Calculated properties

- V3CS2 [R-3m]: r2SCAN magnetic moment 0.00 μB per atom
- InPaO4 [P2_12_12]: r2SCAN volume 13.9 Å³ per atom
- Sc2CrMoN5 [P-1]: r2SCAN theoretical least direct gap 0.87 eV
- TbFe4Ge2 [P4_2/mnm]: r2SCAN shear modulus 32 GPa, Young's modulus 89 GPa
- TiTaFe2 [Fm-3m]: r2SCAN shear modulus 91 GPa, Young's modulus 231 GPa
- Cu4Mn3FeIn8O20 [Pmm2]: r2SCAN magnetic moment 0.00 μB per atom
- ZnFeAuSe3 [Cm]: r2SCAN+rVV10 volume 23.2 Å³ per atom
- Zr2Co2NiCuIn2 [P-4m2]: r2SCAN bulk modulus 140 GPa